First-principles data

Ta5Mo (space group P-3m1), Mn_Mo center, 1 in every 6 substituted | r²SCAN | density of states within about 0.4 eV of the Fermi level: 1.051 states/eV per atom
MnAsSe4, Se_As^0 center in a sheet, calculated in a cell of 36 atoms | r²SCAN | density of states within about 0.4 eV of the Fermi level: 0.260 states/eV per atom | spin polarisation near the Fermi level: 12.96 % | net spin moment of the cell: 15.02 μB | largest spin moment on one atom: 3.144 μB